Computed values

When RbNiIrCl6 in P312 is calculated with r2SCAN+U+rVV10, the magnetization M is 0.22 Bohr magnetons per atom.
We ran r²SCAN on CeUZn2Sb2O2 in P4mm and found that its calculated fundamental gap including spin–orbit effects is 0.00 eV.
We ran r²SCAN on Ag5Zn6Ga in Immm and found that its ħω_p is 7.51 eV, its rms band velocity at the Fermi level is 12.5 ×10⁵ m/s, its product of electrical resistivity ρ and carrier mean free path λ is 11.3 ×10⁻¹⁶ Ω m², its ωp,min is 6.63 eV, its ħω_p (max) is 8.22 eV and its product of bulk resistivity and mean free path (ρ0λ) along the optimal axis is 9.74 ×10⁻¹⁶ Ω m².
We ran r²SCAN on Sc2CoPt in P4/mmm and found that its ρλ along the worst axis is 15.5 ×10⁻¹⁶ Ω m² and its transport spin polarization is 53 %.
We ran r2SCAN+U on SrLaMnTaO6 in Pc and found that its K0 is 149 GPa.
When Ti6CON in P42nm is calculated with r²SCAN, the average imaginary part of the interband relative permittivity (800–2500 nm) is 27.
We ran HSE on CaMg2WN4 in Pmn21 and found that its calculated smallest direct band-gap energy Eg,dir is 4.61 eV, its calculated fundamental gap including spin–orbit effects is 4.39 eV and its calculated lowest direct bandgap including spin-orbit interaction is 4.60 eV.
When RaVSi2O7 in I4/mmm is calculated with r2SCAN+U, the EFG Vzz (Ra) is 5.51 ×10²¹ V/m², the Ra-site field-gradient asymmetry parameter is 0.00, the EFG Vzz (V) is 11.0 ×10²¹ V/m², the V-site field-gradient asymmetry parameter is 0.00, the magnitude of CQ(V) is 13.9 MHz and the highest nuclear quadrupole resonance frequency of vanadium is 2.97 MHz.
When NaHf2Te4 in P2/m is calculated with r2SCAN+rVV10, the ħω_p is 3.00 eV, the rms band velocity at the Fermi level is 5.48 ×10⁵ m/s, the product of electrical resistivity ρ and carrier mean free path λ is 30.6 ×10⁻¹⁶ Ω m², the ωp,min is 0.78 eV, the ħω_p (max) is 3.71 eV and the product of bulk resistivity and mean free path (ρ0λ) along the optimal axis is 19.8 ×10⁻¹⁶ Ω m².
We ran r2SCAN+rVV10 shifted to the HSE06 gap on Sm2USe5 in Pnma (remark: 4f levels left out) and found that its calculated E_onset − Eg is 0.03 eV, its photon energy at which the direct absorption coefficient reaches 10 μm⁻¹ is 2.77 eV, its direct optical absorption coefficient α at λ = 589 nm is 3.5 per μm and its photovoltaic efficiency limit of a 0.5 μm film from direct optical transitions is 28.6 %.
When YCu4Au in F-43m is calculated with r²SCAN, the small-sphere absorption in water over the 400–700 nm range is 16 μm²/μm³ and the small-sphere absorption in water over the 700–1350 nm range is 9.5 μm²/μm³.
We ran r²SCAN on Hf3NiPd3As4 in Pm and found that its Fermi-level DOS projected onto Hf 5d orbitals (per eV per Hf atom) is 0.11, its Fermi-level DOS projected onto Ni 3d orbitals (per eV per Ni atom) is 0.12, its Fermi-level DOS projected onto Pd 4d orbitals (per eV per Pd atom) is 0.047, its Fermi-level DOS projected onto As 4s orbitals (per eV per As atom) is 0.003 and its Fermi-level DOS projected onto As 4p orbitals (per eV per As atom) is 0.050.
When Ba2PbPaS6 in P2_1/c is calculated with r2SCAN+rVV10, the Pa 5f electron count per atom (filled states) is 1.7, the normalized first moment of the occupied Pa 5f projected density of states about EF is -1.45 eV, the S 3p electron count per atom (filled states) is 4.8 and the normalized first moment of the occupied S 3p projected density of states about EF is -1.91 eV.
When K2MgU3O11 in R-3c is calculated with r²SCAN, the K 3p electron count per atom (filled states) is 6.0, the normalized first moment of the occupied K 3p projected density of states about the VBM is -11.71 eV, the U 6d electron count per atom (filled states) is 1.7, the normalized first moment of the occupied U 6d projected density of states about the VBM is -3.51 eV, the U 5f electron count per atom (filled states) is 2.5 and the normalized first moment of the occupied U 5f projected density of states about the VBM is -2.07 eV.
We ran r²SCAN on Pd2CuGa6 in P-3m1 and found that its Ga 4p electron count per atom (filled states) is 2.0 and its normalized first moment of the occupied Ga 4p projected density of states about EF is -3.65 eV.
We ran r²SCAN on BaPdCr2O8 in P-3 and found that its average QTAIM charge of Ba is 1.69 e, its average QTAIM charge of Pd is 1.33 e, its average QTAIM charge of Cr is 2.16 e and its average QTAIM charge of O is -0.92 e.
We ran r²SCAN on Sc4Ni2RhIn in R-3m and found that its reflectance at 450 nm is 39 %, its reflectance at 550 nm is 40 %, its reflectance at 633 nm is 44 % and its reflectance at 650 nm is 44 %.
When LiAgMnI4 in I-4 is calculated with r2SCAN+U+rVV10, the valence-band hole effective mass within the ab plane is 1.3 m_e and the hole mass parallel to the c-axis is 1.3 m_e.
We ran r²SCAN on SrAgP in P-6m2 and found that its average QTAIM charge of Sr is 1.46 e, its average QTAIM charge of Ag is -0.26 e and its average QTAIM charge of P is -1.20 e.
When Ca2MgCu3 in R-3m is calculated with r²SCAN, the shortest Mg–Cu distance is 2.71 angstrom and the shortest Ca–Cu distance is 3.19 angstrom.
When V2ZnGa in P4/mmm is calculated with r²SCAN, the Ga 4p electron count per atom (filled states) is 2.9 and the normalized first moment of the occupied Ga 4p projected density of states about EF is -3.56 eV.
When Ca3MgAg in P2_1/m is calculated with r²SCAN, the unscreened free-electron (Drude) plasma energy is 3.58 eV, the minimum unscreened ħω_p over polarizations is 2.93 eV, the lowest volume plasmon energy Ep is 9.31 eV, the localised surface plasmon Q factor (−ε1/ε2) for 633 nm light is 2.0, the total solar absorptance of an opaque surface is 23 % and the visible transmittance T_vis at a film thickness of 10 nm is 56 %.
When ZrTi2Cu2Zn2 in C2/m is calculated with r²SCAN, the magnitude of CQ(Ti) is 3.49 MHz, the highest nuclear quadrupole resonance frequency of titanium is 0.670 MHz, the EFG Vzz (Cu) is -1.72 ×10²¹ V/m², the Cu-site field-gradient asymmetry parameter is 0.77, the magnitude of CQ(Cu) is 9.15 MHz and the highest nuclear quadrupole resonance frequency of copper is 5.01 MHz.
When CoNbTe2 in P3m1 is calculated with r2SCAN+rVV10, the average volume of cobalt atoms by Bader partitioning is 13.2 Å3, the average volume of niobium atoms by Bader partitioning is 14.6 Å3 and the average volume of tellurium atoms by Bader partitioning is 33.5 Å3.